Simulation summary

Q: What does DFT-r2SCAN give for Sm6ReO12 [R-3]?
A: The formation enthalpy is -3.37 eV atom⁻¹.

Q: What does r²SCAN+U+rVV10 give for CaMg7Ni2O10 [C2/m]?
A: The calculated density is 4.20 g/cm^3 and the decomposition energy ΔE_d (compound minus competing phases) is 45 meV/atom.

Q: What does DD-r²SCANH with spin-orbit coupling give for ordered CdSe0.75S0.25 [Pmn2_1]?
A: The computed band gap is 2.03 eV.

Q: What does r²SCAN+U give for MnCuCaO4 [Pmc2_1]?
A: The total magnetic moment per atom is 0.29 μB per atom.